Calculated properties

We ran r2SCAN on Mg1 Pt2 Sn1 Sr1 [I-4m2] and found that its mean atomic volume is 22 Å³/atom.